Within r2SCAN+SOC, neutral C in an interstitial position in Pd5AuIn6 in P2/m (24-atom supercell, elemental reference states) (remark: doubtful: it includes the strain energy of another functional's geometry) is found to have a defect formation enthalpy ΔH_f of 3.97 eV.
Within HSE06 hybrid DFT, neutral antisite Zn on the Pd sublattice in SrPdZnGe2 in I-4m2 (25-atom supercell, elemental reference states) (remark: doubtful: it includes the strain energy of another functional's geometry) is found to have a defect formation enthalpy ΔH_f of 0.95 eV.
Within r2SCAN meta-GGA, a neutral Ga vacancy (site 3 of 6) in InGa6P5As2 in R3m (42-atom supercell, elemental reference states) (remark: doubtful) is found to have a defect formation enthalpy ΔH_f of 2.29 eV.
A neutral Hg-on-Cd antisite (site 1 of 2) in Cd2HgZn3Se6 in Cm (36-atom cell, from the pure elements) was studied in r2SCAN+SOC (remark: doubtful: it includes the strain energy of another functional's geometry), where its defect formation enthalpy ΔH_f equals 0.98 eV.
A neutral O vacancy in La5B2N4O2 in P-1 (26-atom supercell, elemental reference states) was studied in MACE-MPA-0 (machine-learned potential), where its defect formation enthalpy ΔH_f equals 6.34 eV.
Within SevenNet-0 (machine-learned potential), a neutral Y-on-In antisite in Y3PtAu2In3 in P31m (27-atom cell, from the pure elements) is found to have a defect formation enthalpy ΔH_f of 0.10 eV.
Within OFR2, neutral antisite Y on the Ga sublattice in Y2Ir3Ga in R-3m (48-atom supercell, elemental reference states) (remark: doubtful: it includes the strain energy of another functional's geometry) is found to have a defect formation enthalpy ΔH_f of 1.49 eV.
Within BEEF-vdW, a neutral N vacancy (site 1 of 3) in HfZr5N6 in P-6m2 (48-atom supercell, elemental reference states) (remark: doubtful: it includes the strain energy of another functional's geometry) is found to have a defect formation enthalpy ΔH_f of 3.19 eV.
Within HSE06 hybrid DFT, a neutral Ca interstitial in CaCuSn in P31m (27-atom supercell, elemental reference states) (remark: doubtful: it includes the strain energy of another functional's geometry) is found to have a defect formation enthalpy ΔH_f of 2.69 eV.
A neutral Se vacancy in Ag2HgSe2 in C2/m (35-atom supercell, elemental reference states) was studied in r2SCAN meta-GGA, where its defect formation enthalpy ΔH_f equals 1.53 eV.
Neutral F in an interstitial position in La2NbO5 in I4/m (32-atom supercell, elemental reference states) was studied in HSE06 hybrid DFT (remark: doubtful: it includes the strain energy of another functional's geometry), where its defect formation enthalpy ΔH_f equals -1.05 eV.
Neutral antisite Se on the Pb sublattice (next to 3 S and 3 Te) in Pb8S3SeTe4 in R-3m (32-atom supercell, elemental reference states) was studied in r2SCAN meta-GGA, where its defect formation enthalpy ΔH_f equals 2.19 eV.
Within PET-OMat-S (machine-learned potential), a neutral In-on-Pd antisite in PtPd4InGe in P4/mmm (28-atom cell, from the pure elements) is found to have a defect formation enthalpy ΔH_f of 0.59 eV.
A neutral Cs vacancy (site 2 of 2) in Cs2GeSe4 in P-1 (28-atom supercell, elemental reference states) was studied in PET-OMAD-S (machine-learned potential), where its defect formation enthalpy ΔH_f equals 3.11 eV.
A neutral Te vacancy (site 7 of 7) in MgCd5ZnTe7 in R3m (42-atom cell, from the pure elements) was studied in optPBE-vdW (remark: doubtful: it includes the strain energy of another functional's geometry), where its defect formation enthalpy ΔH_f equals 2.01 eV.
A neutral Se vacancy (site 1 of 5) in HfPt4Se10 in P-3m1 (45-atom cell, from the pure elements) was studied in MACE-MPA-0 (machine-learned potential) (remark: doubtful: it includes the strain energy of another functional's geometry), where its defect formation enthalpy ΔH_f equals 1.49 eV.